Ir2Ni [Immm] / SevenNet-l3i5 (machine-learned potential) / lowest optical phonon at the zone centre (negative if imaginary) 107.8 cm⁻¹